Crystal  System  Theory  Remark  Average initial-state O 1s BE shift vs. the same atoms in the defect-free cell [eV]
amorphous oxide of In and Ga in the atomic ratio 2:1  16 non-hydroxyl O atoms (those within 4 Å of the defect) at an O vacancy holding two H (charge +2; as one H on metal and a hydroxyl; the missing O was bonded to 2 In and 2 Ga; nearest metals Ga at 1.8 Å, Ga at 1.9 Å, In at 2.7 Å, In at 3.2 Å and Ga at 3.5 Å)  r2SCAN  not checked against measurements; a learned potential made the glass; includes a lasting rearrangement of the glass; without the cell's charged background, about 0.2 eV higher per unit of positive charge  0.09
amorphous oxide of Ga and Zn in the atomic ratio 1:1  12 O atoms (those within 4 Å of the defect) at an O vacancy (charge 0; the missing O was bonded to 1 Ga and 3 Zn; nearest metals Zn at 1.4 Å, Zn at 1.8 Å, Zn at 2.1 Å, Ga at 2.2 Å and Ga at 3.5 Å)  r2SCAN  not checked against measurements; a learned potential made the glass  0.12
amorphous In-Ga-Zn-O (In:Ga:Zn = 1:4:1)  14 non-hydroxyl O atoms (those within 4 Å of the defect) at interstitial H (charge +1; as a hydroxyl; nearest metals Ga at 2.4 Å, Zn at 2.5 Å, In at 2.6 Å, In at 2.8 Å and Zn at 3.4 Å)  r2SCAN  not checked against measurements; a learned potential made the glass; without the cell's charged background, about 0.2 eV higher per unit of positive charge  0.21
amorphous In-Ga-Zn-O (In:Ga:Zn = 1:1:4)  19 O atoms (those within 4 Å of the defect) at an O vacancy with one H 4.2 Å away (charge -1; as H on metal; the missing O was bonded to 1 In and 3 Zn; the metals nearest to the vacant site are Ga at 1.5 Å, In at 1.8 Å, Zn at 2.5 Å, Zn at 2.6 Å and Zn at 3.3 Å)  r2SCAN  not checked against measurements; a learned potential made the glass; metals trap two of the electrons, and in HSE06 such forms are almost never as stable as charge +1; without the cell's charged background, about 0.2 eV higher per unit of positive charge  -0.12